CoCuRu (space group P3m1) by r2SCAN -> magnetization M 0.61 μ_B/atom
Ba2SrIrSe6 (space group Fm-3m) by PBEsol (remark: doubtful: a missing or small moment may come from starting with too little spin, or none) -> electronic density of states near the Fermi level (within about 0.2 eV) 1.320 states/eV per atom
YAgRb2F6 (space group Fm-3m), at the lattice parameters of Rb2KYF6 by HSE06 -> strong-absorption edge at α = 10 × 10⁴ cm⁻¹ 7.704 eV, R(589 nm) 2.943 %, refractive index at 589 nm 1.414, k at 589 nm 0.000, refractive index at 193 nm 1.509, k at 193 nm 0.019
C10H6Al2F4N4 (space group C2/m) by rVV10 -> E_f -0.64 eV/atom
Fe2Zr2GeSb (space group I-42d) by HSE06 (remark: doubtful: it includes the strain energy of another functional's geometry) -> E_f -0.33 eV/atom
CsCl-type RuV, +2.4% strain applied along the [111] axis by HSE06 -> calculated energy gap 0.00 eV; vs measured: unstrained RuV (CsCl type, Pm-3m): band gap = 0 eV (a metal, no gap)
HfScNO2 (space group I212121), +2% (001) biaxial strain by mBEEF -> me* 0.73 m₀
MoNb3As6 (space group Cm), P = 12 GPa by TASK -> calculated energy gap 0.00 eV
WYAs3 (space group P21/m), -0.5% (001) biaxial strain by r2SCAN -> R(589 nm) 37.10 %, refractive index at 589 nm 2.560, k at 589 nm 1.899, refractive index at 193 nm 1.508, k at 193 nm 1.655
Mo3Co3Cu (space group R3m) by PBEsol -> lattice parameter a 2.639 Å, cell parameter along the c axis 44.55 Å, mass density 9.797 g cm⁻³, ⟨dNN⟩ 2.547 Å, distance from molybdenum to the closest atom in its first coordination shell 2.540 Å, longest Mo–X distance (X = first-shell neighbor) 2.934 Å
AlGa3In2As6 (space group P1) by r2SCAN -> calculated energy gap 0.77 eV
ordered Si0.125Ge0.875 (space group P-4m2), P = 6 GPa by B3PW91 -> calculated energy gap 1.29 eV
XeF4 (space group I4/m) by PBEsol+D3(BJ) -> lowest zone-centre optic mode frequency (negative when imaginary) 114.7 cm⁻¹
Ga5RhFe4 (space group P4/mmm) by PBEsol+DMFT -> maximum long-time d-shell magnetic moment in the paramagnetic phase 0.769 μ_B, maximum short-time (τ = 0) d-shell moment 1.836 μ_B, effective mass enhancement 1.800
V2Se (space group P4/nmm), +1.6% strain applied along the [001] axis by TASK -> electronic density of states near the Fermi level (within about 0.2 eV) 0.704 states/eV per atom
RhTi (space group P4/mmm), +2% (001) biaxial strain by GW (G0W0 from PBEsol) -> electronic density of states near the Fermi level (within about 0.2 eV) 1.171 states/eV per atom, ⟨vF⟩ 3.544 10⁵ m/s